Calculations on Ba5Sb2O9(O2) (C2/c) with r²SCAN yield an effective electron mass at 5° to the c direction of 0.56 m₀, an effective electron mass in the b direction of 0.93 m₀ and a me* (5° from a*) of 2.1 m₀. With HSE, we obtain for MgZr6O12 (R-3) a maximum absolute local magnetic moment on Zr (atomic-sphere integration) of 0.12 μ_B. With r²SCAN, we obtain for NiAs2O (P21/m) a theoretical E_gap of 0.00 eV. Calculations on Ag2PuCl6 (P42/mnm) with r2SCAN+U yield a formation energy of -1.42 eV atom⁻¹. Calculations on NaTl2PaBr8 (P2/m) with HSE yield a theoretical min. direct gap of 2.03 eV, a theoretical band-gap energy (incl. SOC) of 1.84 eV and a theoretical direct band gap with SOC of 1.87 eV. With r2SCAN+rVV10, we obtain for Ba2SnBiAs (P21/m) a DOS at the Fermi level of 0.079 per eV per atom. With r²SCAN, we obtain for TaNi6Cu5 (P2/m) an imaginary part of the interband dielectric function at 3 eV of 12 and an imaginary part of the interband dielectric function at 5 eV of 7.8. With r²SCAN, we obtain for Na2(UO2)3(P2O7)2 (P-1) a Vzz(Na) of 0.52 ×10²¹ V/m², an EFG asymmetry parameter η at the Na site of 0.90, a magnitude of the Na quadrupole coupling constant of 1.31 MHz and a highest ν_NQR(Na) of 0.738 MHz. Calculations on ScHfFeCu (P4mm) with r²SCAN yield a DOS at the Fermi level (SOC included) of 0.70 per eV per atom and an atomisation energy per atom including spin-orbit effects of 4.77 eV atom⁻¹. Calculations on CoCuP (P4/nmm) with r²SCAN yield an imaginary part of the interband dielectric function at 0.5 eV of 25, an imaginary part of the interband dielectric function at 0.75 eV of 22, an imaginary part of the interband dielectric function at 1 eV of 19, an imaginary part of the interband dielectric function at 1.25 eV of 25, an imaginary part of the interband dielectric function at 1.5 eV of 25 and an imaginary part of the interband dielectric function at 2 eV of 15. Calculations on Ta3Nb2Mo2 (R-3m) with r²SCAN yield a ρ × λ (worst axis) of 7.33 ×10⁻¹⁶ Ω m². With r²SCAN, we obtain for NaLiNpS3 (P21/m) a Bader partial charge averaged over Na sites of 0.86 e, a Bader partial charge averaged over Li sites of 0.91 e, a Bader partial charge averaged over Np sites of 2.04 e and a Bader partial charge averaged over S sites of -1.27 e.